Computed values

Task: estimate the r2SCAN result for an Y2CdPb3(1 5 1) slab (Cmmm, No. 65).
Answer: E_surf 0.70 J m⁻²

Task: estimate the HSE06 result for Y3AlO6 (R-3).
Answer: cell volume per atom 13.0 Å³ per atom

Q: What does GW (G₀W₀@r²SCAN) give for ZnHf2O5 (Cmcm, No. 63) (start: r²SCAN)?
A: The calculated band gap Eg is 6.19 eV.

Task: estimate the r2SCAN result for CaCu2O2 (Pnma, No. 62).
Answer: density ρ 4.85 g cm⁻³, energy above the convex hull of competing phases 52 meV/atom and cohesive energy of the solid 4.67 eV per atom

Q: What does r2SCAN give for Ta2AlC MAX phase (P63/mmc)?
A: The ωp,mid/ωp,max (principal values) is 1, the flat-surface absorptance averaged over the solar spectrum is 47 %, the light transmittance τv of a layer of thickness 200 nm under daylight illumination is 0.00 %, the quasi-static Q_LSPR (−ε1/ε2) at 555 nm is 0.00, the reflectivity at 555 nm is 45 % and the reflectance contrast between polarisations at 555 nm is 2 points.

Q: What does r²SCAN+rVV10 give for ordered Bi2Te1.5S1.5 (R3m, No. 160)?
A: The heat of formation is -0.35 eV per atom.

Q: What does HSE06+D3 give for CdI2-type HfS2?
A: The calculated Eg^dir is 2.66 eV, the calculated Eg (with SOC) is 1.57 eV, the density ρ is 6.32 g cm⁻³ and the energy above the convex hull of competing phases is -80 meV/atom.
In the lab, HfS2 (P-3m1) shows a band gap of 1.9 eV and a density of 6.03 g/cm³ (hexagonal, theoretical density).

Task: estimate the r2SCAN result for PdCrTiO6 (P4_2nm, No. 102).
Answer: cell volume per atom 10.2 Å³ per atom

Q: What does HSE06 give for InAlSeS2 (Cmc2_1, No. 36)?
A: The cell volume per atom is 25.5 Å³ per atom.

Task: estimate the Boltzmann equation in r²SCAN result for NdZnSbO (P4/nmm, No. 129) (temperature: 300).
Answer: directionally averaged lattice contribution to the thermal conductivity at 300 K (DFT, r2SCAN) 3.5 W/(m·K), worst-direction phonon thermal conductivity kph at 300 K (Boltzmann transport, r2SCAN) 1.99 W/(m·K), ratio of κL in the most conductive direction to that in the least conductive at 300 K (Boltzmann transport, r²SCAN) 2.10, r2SCAN BTE mode-averaged phonon linewidth normalized by frequency at 300 K 2.47 % and proportion of κL due to wave-like phonon tunnelling at 300 K (Boltzmann equation, r2SCAN) 3.75 %

Task: estimate the r2SCAN result for Y2Ni3Sn5 (Cmc21).
Answer: electron-phonon resistivity at 300 K 81.4 μΩ·cm

Task: estimate the r2SCAN result for the (114) surface of Tb3Ga8 (Immm).
Answer: work function 4.04 eV

Task: estimate the r2SCAN result for a Ti2CuSi2(1 0 -1) slab (C2/m, No. 12).
Answer: work function 3.89 eV

Task: estimate the r2SCAN result for Cu2ZnSiTe2Se2 (P1, No. 1) (temperature: 300).
Answer: highest principal lattice thermal conductivity (LTC) at 300 K from an r2SCAN phonon BTE calculation 5.75 W/(m·K), isotropic average of the lattice thermal conductivity tensor at 300 K without isotopic disorder (phonon Boltzmann equation, r2SCAN meta-GGA) 5.52 W/(m·K), four-phonon scattering fraction for heat-carrying modes at 300 K from the Boltzmann transport equation with r2SCAN 11.0 %, phonon mean-free-path at a normalised accumulated thermal conductivity of 0.5 at 300 K (Peierls–Boltzmann equation, r²SCAN) 119.3 nm, κ_lat along the a axis at 300 K from the phonon Boltzmann equation in r2SCAN 5.53 W/(m·K) and κL along b at 300 K (r2SCAN, phonon BTE) 5.32 W/(m·K)

Q: What does r2SCAN give for a FeTi3S6(2-1-14) slab (P-31c, No. 163)?
A: The E_surf is 0.56 J m⁻².

Q: What does Boltzmann equation in r²SCAN give for K2ZnS2 (Ibam, No. 72)?
A: The proportion of κL due to wave-like phonon tunnelling at 300 K (Boltzmann equation, r2SCAN) is 9.71 %, the ratio of κL in the most conductive direction to that in the least conductive at 300 K (Boltzmann transport, r²SCAN) is 1.92, the worst-direction phonon thermal conductivity kph at 300 K (Boltzmann transport, r2SCAN) is 1.21 W/(m·K), the r2SCAN BTE mode-averaged phonon linewidth normalized by frequency at 300 K is 3.27 %, the average κL at 300 K (BTE, r2SCAN) is 1.71 W/(m·K) and the mean phonon thermal conductivity κph at 300 K and 20 nm grain size calculated with the r2SCAN functional is 0.995 W/(m·K).